Within r2SCAN, RbAgSnCl6 [P312] is found to have an electron effective mass of 1.08 m_e.
SnCaBa2Se4 [P2/m, No. 10] was studied in GAM (remark: doubtful), where its electron effective mass equals 0.48 m_e.
Within v2-sregTM, AlIn5P4As2 [P3m1, No. 156] is found to have an electron effective mass of 0.07 m_e.
Ba2GeI6 [R-3m, No. 166] was studied in r2SCAN+D3(BJ), where its electron effective mass equals 0.47 m_e.
Li2HOCl [P4mm] was studied in HSE06+D3(BJ), where its electron effective mass equals 0.50 m_e.
Fr2AsIBr4 [I4mm, No. 107] was studied in HSE06, where its electron effective mass equals 0.90 m_e.
Within r2SCAN, Na2POF5 [Imm2, No. 44] is found to have an electron effective mass of 0.61 m_e.
Within r2SCAN, ZnSr2O2Br2 [C2/m, No. 12] is found to have an electron effective mass of 0.38 m_e.
Hg2Cd3Te5 [R3m, No. 160] was studied in rMGGAC, where its electron effective mass equals 0.11 m_e.
Within WC, GaCdZnNaO4 [I-4, No. 82] (remark: doubtful: it relaxed to a cell whose proportions differ from the given one's by over 8%) is found to have an electron effective mass of 0.20 m_e.
Within PBEsol, Mg2GeO4 [I-42d, No. 122] is found to have an electron effective mass of 0.35 m_e.
Within HSE06, ZnHg2BeTe4 [R3m, No. 160] is found to have an electron effective mass of 0.08 m_e.
Within r2SCAN+D4, InCdZnPN4 [Pc, No. 7] is found to have an electron effective mass of 0.23 m_e.
Within LDA, Pb5GeTe6 [C2/m, No. 12] (remark: doubtful) is found to have an electron effective mass of 0.12 m_e.
Within SG4, CaSr2BaSeS3 [Pm, No. 6] (remark: doubtful) is found to have an electron effective mass of 0.41 m_e.
CaBaOSe [P63mc, No. 186] was studied in HSE06, where its electron effective mass equals 0.33 m_e.
Within vdW-DF2, BaAsO3 [Fm-3m, No. 225] (remark: doubtful: the gap is so narrow that the bands may be inverted) is found to have an electron effective mass of 0.23 m_e.
TaCs3Te2Po2 [Fmm2, No. 42] was studied in r2SCAN+rVV10, where its electron effective mass equals 0.88 m_e.
Zn2GaSbSO5 [P1, No. 1] was studied in HLE17, where its electron effective mass equals 0.23 m_e.
AlCrCl6 [R-3, No. 148] was studied in PBEsol+U, where its electron effective mass equals 1.71 m_e.
Au3CsTe2 [P-3m1, No. 164] was studied in r2SCAN (remark: doubtful: it relaxed to a cell whose proportions differ from the given one's by over 8%), where its electron effective mass equals 0.31 m_e.
Within revTPSS, IrCdLiH6 [F-43m, No. 216] is found to have an electron effective mass of 0.59 m_e.
Within rev-vdW-DF2, PbAgTeF [P4/nmm, No. 129] (remark: doubtful) is found to have an electron effective mass of 0.28 m_e.
Within PBEsol, Al3InPSb3 [R3m, No. 160] (remark: doubtful: the gap is so narrow that the bands may be inverted) is found to have an electron effective mass of 0.07 m_e.